Relaxed structures from a DFT study of Ru(C2H5)Cp(CO)2 adsorbed on Ru(0001) precovered with 5.0 O per nm²

They can include metastable forms and reference structures, such as a clean host or a free molecule. Learned potentials proposed many of the starting structures, and made any amorphous part.

A slab (C9H10O10Ru101), relaxed in rev-vdW-DF2 with the first 50 atoms held:
130
Lattice="13.5531 0 0 -6.7765 11.7373 0 0 0 27.5" pbc="T T F"
Ru 0 1.565 6
Ru 2.711 1.565 6
Ru 5.421 1.565 6
Ru 8.132 1.565 6
Ru 10.842 1.565 6
Ru -1.355 3.912 6
Ru 1.355 3.912 6
Ru 4.066 3.912 6
Ru 6.777 3.912 6
Ru 9.487 3.912 6
Ru -2.711 6.26 6
Ru 0 6.26 6
Ru 2.711 6.26 6
Ru 5.421 6.26 6
Ru 8.132 6.26 6
Ru -4.066 8.607 6
Ru -1.355 8.607 6
Ru 1.355 8.607 6
Ru 4.066 8.607 6
Ru 6.776 8.607 6
Ru -5.421 10.955 6
Ru -2.711 10.955 6
Ru 0 10.955 6
Ru 2.711 10.955 6
Ru 5.421 10.955 6
Ru 1.355 0.782 8.138
Ru 4.066 0.782 8.138
Ru 6.777 0.782 8.138
Ru 9.487 0.782 8.138
Ru 12.198 0.782 8.138
Ru 0 3.13 8.138
Ru 2.711 3.13 8.138
Ru 5.421 3.13 8.138
Ru 8.132 3.13 8.138
Ru 10.843 3.13 8.138
Ru -1.355 5.477 8.138
Ru 1.355 5.477 8.138
Ru 4.066 5.477 8.138
Ru 6.777 5.477 8.138
Ru 9.487 5.477 8.138
Ru -2.711 7.825 8.138
Ru 0 7.825 8.138
Ru 2.711 7.825 8.138
Ru 5.421 7.825 8.138
Ru 8.132 7.825 8.138
Ru -4.066 10.172 8.138
Ru -1.355 10.172 8.138
Ru 1.355 10.172 8.138
Ru 4.066 10.172 8.138
Ru 6.777 10.172 8.138
Ru 8.134 1.561 10.245
Ru 4.073 3.92 10.236
Ru 1.361 8.598 10.248
Ru -2.712 10.96 10.242
Ru -0.008 1.563 10.284
Ru 2.718 1.578 10.26
Ru 5.425 1.574 10.275
Ru 10.835 1.558 10.258
Ru -1.354 3.904 10.258
Ru 1.351 3.9 10.268
Ru 6.777 3.901 10.276
Ru 9.498 3.897 10.299
Ru -2.7 6.252 10.29
Ru -0.013 6.266 10.293
Ru 2.728 6.278 10.285
Ru 5.427 6.271 10.292
Ru 8.143 6.28 10.281
Ru -4.077 8.608 10.272
Ru -1.349 8.603 10.302
Ru 4.067 8.591 10.263
Ru 6.78 8.592 10.26
Ru -5.405 10.946 10.316
Ru 0.008 10.957 10.281
Ru 2.708 10.963 10.316
Ru 5.426 10.954 10.298
Ru 4.102 0.782 12.342
Ru 9.449 5.434 12.32
Ru 1.395 5.478 12.315
Ru 6.831 5.463 12.347
Ru 9.486 0.724 12.449
Ru 12.256 0.701 12.406
Ru 1.297 0.786 12.355
Ru 6.787 0.782 12.376
Ru 0.043 3.125 12.367
Ru 2.665 3.129 12.407
Ru 5.34 3.148 12.432
Ru 8.135 3.181 12.384
Ru 10.846 3.151 12.447
Ru 4.029 5.454 12.364
Ru -1.347 5.566 12.407
Ru -2.637 7.755 12.404
Ru -0.082 7.789 12.397
Ru 2.726 7.796 12.418
Ru 5.411 7.814 12.436
Ru 8.132 7.784 12.427
Ru -4.043 10.201 12.442
Ru -1.325 10.221 12.374
Ru 1.309 10.2 12.378
Ru 4.053 10.216 12.388
Ru 6.797 10.254 12.409
O 10.926 1.495 13.627
O 8.073 1.632 13.631
O -1.25 3.988 13.607
O -3.982 8.522 13.61
O 1.264 8.599 13.594
O 6.786 8.671 13.62
O 4.051 8.667 13.653
O -2.631 11.01 13.659
C 5.572 4.405 14.026
C 2.57 2.303 14.18
O 6.512 5.068 14.493
O 1.99 1.409 14.749
H 5.099 1.562 14.85
Ru 3.748 3.946 14.78
H 1.308 5.885 14.788
H 3.776 6.966 15.127
C 2.114 5.473 15.403
C 3.408 6.055 15.594
C 4.835 2.214 15.692
H 6.858 3.015 15.922
C 2.018 4.319 16.24
H 4.061 1.699 16.276
H 1.162 3.651 16.306
C 6.065 2.537 16.512
C 4.111 5.257 16.551
H 6.483 1.59 16.899
H 5.118 5.445 16.913
C 3.244 4.192 16.954
H 5.857 3.175 17.384
H 3.475 3.421 17.683
